The initial uptake of bis(cyclopentadienyl)cobalt with no inhibitor on bare Cu(111) against SiOCH (modelled by methylated amorphous SiO2 with 2.8 Si-CH3 and 1.4 OH per nm²) (precursor at 10 Pa) was studied in transition-state theory on r2SCAN+rVV10 (no better than guessing on published processes) (remark: this method missed its lab check on sticking probabilities; first steps on ideal surfaces, not a film's selectivity; one patch of a glass that a learned potential made; the slab may have a lower form; this approach missed its lab check on selectivity; uptake on Cu(111) may be too high), where its log10 of the Cu(111)/SiOCH uptake rate ratio at 150 °C equals 7.7, its log10 of the Cu(111)/SiOCH uptake rate ratio at 250 °C equals 6.0 and its log10 of the Cu(111)/SiOCH uptake rate ratio at 350 °C equals 4.8.